Task: estimate the DFT (r2SCAN) result for V6MnGa5 (space group Cmmm).
Answer: ħω_p 2.04 eV, √⟨v_F²⟩ 2.62 ×10⁵ m/s, bulk resistivity × electron mean free path 34.3 ×10⁻¹⁶ Ω m², lowest plasma frequency ω_p 1.49 eV, maximum plasma frequency 2.36 eV and resistivity–mean free path product along the best axis 27.8 ×10⁻¹⁶ Ω m²